[DFT-r2SCAN] U2RhIn8 (space group P4/mmm), (113) surface, ending in 2 In over UIn: sphere-integrated magnetic moment of the topmost uranium atoms = 2.77 Bohr magnetons
[DFT-r2SCAN] NpAu₂Si₂ (space group #139), (001)-oriented surface, a half layer of Au termination above Si: sphere-integrated magnetic moment of the topmost neptunium atoms = 3.75 Bohr magnetons
[DFT-r2SCAN] C14 TiZn2 (space group P63/mmc), (10-10) surface, ending in half a plane of Zn over 2 Zn and Ti2Zn: sphere-integrated magnetic moment of the topmost titanium atoms = 1.14 Bohr magnetons
[DFT-r2SCAN] BaCoN₃ (space group #12), (001)-oriented surface, N termination above N: sphere-integrated magnetic moment of the topmost cobalt atoms = 1.05 Bohr magnetons
[DFT-r2SCAN] YbFe₂Ge₂ (space group #139), (103)-oriented surface, Fe termination above Ge: sphere-integrated magnetic moment of the topmost iron atoms = 2.72 Bohr magnetons
[DFT-r2SCAN] V5Sb4 (space group I4/m), (100) surface, ending in Sb over V: sphere-integrated magnetic moment of the topmost vanadium atoms = 2.00 Bohr magnetons
[r²SCAN+U] Sc₃VO₆ (space group #148), (101̄1)-oriented surface, a half layer of V termination above O: sphere-integrated magnetic moment of the topmost vanadium atoms = 1.19 Bohr magnetons
[DFT-r2SCAN] triclinic Mn₄Al₁₁, (001)-oriented surface, Mn termination above 2 Al: sphere-integrated magnetic moment of the topmost manganese atoms = 3.34 Bohr magnetons
[r²SCAN+rVV10] C₈H₉CoNO₆ (space group #2), (110)-oriented surface, H (out of HON) termination above 2 H (out of 3 H), H (out of 3 H), ON (out of HON) and 2 H: sphere-integrated magnetic moment of the topmost cobalt atoms = 2.55 Bohr magnetons
[DFT-r2SCAN] Sr₂Rh₃Ir (space group #166), (0001)-oriented surface, a half layer of Ir termination above Sr: sphere-integrated magnetic moment of the topmost iridium atoms = 0.88 Bohr magnetons
[DFT-r2SCAN] Bi₄Ru₂O₁₁ (space group #2), (001)-oriented surface, a half layer of O termination above O: sphere-integrated magnetic moment of the topmost ruthenium atoms = 1.15 Bohr magnetons
[r²SCAN+U] SnVO(PO₄) (space group #2), (001)-oriented surface, SnO termination above O: sphere-integrated magnetic moment of the topmost vanadium atoms = 1.41 Bohr magnetons
[DFT-r2SCAN] FeB (space group #63), (010)-oriented surface, Fe termination above B: sphere-integrated magnetic moment of the topmost iron atoms = 1.77 Bohr magnetons
[DFT-r2SCAN] BaCu(SeO₃)₂ (space group #15), (100)-oriented surface, O termination above Se: sphere-integrated magnetic moment of the topmost copper atoms = 0.66 Bohr magnetons
[DFT-r2SCAN] Fe₂AlB₂ MAB phase, (001)-oriented surface, a half layer of Fe termination above AlB₂: sphere-integrated magnetic moment of the topmost iron atoms = 2.31 Bohr magnetons
[DFT-r2SCAN] Ag₂FeF₆ (space group #12), (110)-oriented surface, Ag termination above 2 F: sphere-integrated magnetic moment of the topmost iron atoms = 3.73 Bohr magnetons
[DFT-r2SCAN] Mn3Si (space group Pmmn), (010) surface, ending in half a plane of MnSi over 2 Mn: sphere-integrated magnetic moment of the topmost manganese atoms = 3.95 Bohr magnetons
[DFT-r2SCAN] Fe₃Ni₂ (space group #71), (001)-oriented surface, Fe termination above Ni, Fe and Ni: sphere-integrated magnetic moment of the topmost iron atoms = 3.10 Bohr magnetons, sphere-integrated magnetic moment of the topmost nickel atoms = 0.83 Bohr magnetons
[DFT-r2SCAN] AgCrHfS4 (space group Imma), (110) surface, ending in half a plane of Ag over S: sphere-integrated magnetic moment of the topmost chromium atoms = 2.71 Bohr magnetons
[DFT-r2SCAN] Sr7Os4O19 (space group C2/m), (100) surface, ending in 2 O over Sr: sphere-integrated magnetic moment of the topmost osmium atoms = 0.41 Bohr magnetons
[DFT-r2SCAN] Ag2Ni2AsO6 (space group C2/m), (010) surface, ending in AgNiO2 over AsO2: sphere-integrated magnetic moment of the topmost nickel atoms = 1.38 Bohr magnetons
[DFT-r2SCAN] monoclinic Cr₃Se₄, (201̄)-oriented surface, Se termination above Cr: sphere-integrated magnetic moment of the topmost chromium atoms = 3.19 Bohr magnetons
[DFT-r2SCAN] Ti₂WO₆ (space group #162), (101̄1)-oriented surface, O termination above O and Ti: sphere-integrated magnetic moment of the topmost titanium atoms = 0.20 Bohr magnetons, sphere-integrated magnetic moment of the topmost tungsten atoms = 0.30 Bohr magnetons
[DFT-r2SCAN] Sr₃Cr₂O₈ (space group #166), (0001)-oriented surface, Sr termination above 3 O: sphere-integrated magnetic moment of the topmost chromium atoms = 0.65 Bohr magnetons